First-principles data

| compound | case | theory | remark | closest Hf···H contact, Hf of the molecule to H of an inhibitor [Å] | vertical distance of the precursor's Hf above the undisturbed layer's highest heavy atom [Å] | net Bader charge of the adsorbed molecule [e] |
|---|---|---|---|---|---|---|
| OH-terminated amorphous HfO2 (6.7 OH nm⁻²) | (cyclopentadienyl)tris(dimethylamido)hafnium adsorbed on a full inhibitor layer of (dimethylamino)trimethylsilane (bound by SiMe3(NMe2) + H* → SiC3H9* + C2H7N; 2.5 per nm²), less one molecule per cell,, surface cell area 1.19 nm² | r2SCAN+rVV10 | one patch of a glass that a learned potential made | 3.14 | -0.4 | 0.02 |
| wurtzite CoO(0001) with 5.7 bridging OH per nm² (a model of cobalt's native oxide) | tetrakis(dimethylamido)hafnium adsorbed on a full inhibitor layer of butanethiol (bound by BuSH + OH* → C4H9S* + H2O; 5.7 per nm²), 1.40 nm² cell | r2SCAN+rVV10 | - | 3.37 | 4.0 | 0.02 |
| OH-terminated amorphous SiO2 (4.1 OH nm⁻²) | tetrakis(tert-butoxo)hafnium adsorbed on a full inhibitor layer of bis(dimethylamino)dimethylsilane (bound by SiMe2(NMe2)2 + H* → SiC4H12N* + C2H7N; 2.1 per nm²), less one molecule per cell,, surface cell area 1.45 nm² | r2SCAN+rVV10 | crowded by its periodic images; one patch of a glass that a learned potential made; the reference layer relaxed to a lower form; the slab has a lower form | 3.21 | 1.1 | 0.02 |
| bare C54-TiSi2(001) | tetrakis(dimethylamido)hafnium adsorbed on a full inhibitor layer of aniline (bound by aniline → C6H6N* + H*; 4.5 per nm²), 1.57 nm² cell | r2SCAN+rVV10 | the slab has a lower form | 3.19 | 3.6 | 0.00 |
| bare Ru(0001) | tetrakis(tert-butoxo)hafnium adsorbed on a full inhibitor layer of butanal (bound by butanal → C4H7O* + ½ H2; 3.8 per nm²), 1.57 nm² cell | r2SCAN+rVV10 | - | 3.04 | 2.8 | 0.02 |
| bare Cu(111) | tetrakis(dimethylamido)hafnium adsorbed on a full inhibitor layer of 1-octanethiol (bound by OctSH → C8H17S* + ½ H2; 6.1 per nm²), less one molecule per cell,, 1.48 nm² cell | r2SCAN+rVV10 | - | 3.40 | 3.4 | 0.01 |
| bare tungsten(110) | tetrakis(ethylmethylamido)hafnium adsorbed on a full inhibitor layer of acetylacetone (enol) (bound by Hacac → C5H7O2* + ½ H2; 2.7 per nm²), surface cell area 1.48 nm² | r2SCAN+rVV10 | - | 3.21 | 3.7 | 0.01 |
| bare TiN(100) | tetrakis(dimethylamido)hafnium adsorbed on a full inhibitor layer of ethanol (bound by EtOH → C2H5O* + ½ H2; 6.7 per nm²), less one molecule per cell,, 1.78 nm² cell | r2SCAN+rVV10 | - | 3.12 | 3.0 | 0.02 |
| bare platinum(111) | HfCl4 adsorbed on a full inhibitor layer of 3-hexyne (bound by hexyne → C6H9* + ½ H2; 3.0 per nm²), surface cell area 1.67 nm² | r2SCAN+rVV10 | - | 3.28 | 2.1 | 0.00 |
| bare molybdenum(110) | tetrakis(dimethylamido)hafnium adsorbed on a full inhibitor layer of pyridine (bound by pyridine → C5H4N* + ½ H2; 4.6 per nm²), surface cell area 1.54 nm² | r2SCAN+rVV10 | - | 3.06 | 3.4 | 0.02 |
| bare NiAl(110) | tetrakis(dimethylamido)hafnium adsorbed on a full inhibitor layer of aniline (bound by aniline → C6H6N* + ½ H2; 4.3 per nm²), 0.92 nm² cell | r2SCAN+rVV10 | - | 3.40 | 3.4 | 0.01 |
| Cu2O(100) surface bearing 5.6 bridging OH groups per nm², representing the native oxide of copper | tetrakis(dimethylamido)hafnium adsorbed on a full inhibitor layer of aniline (bound by aniline + OH* → C6H6N* + H2O; 4.2 per nm²), surface cell area 1.43 nm² | r2SCAN+rVV10 | - | 3.34 | 3.2 | 0.01 |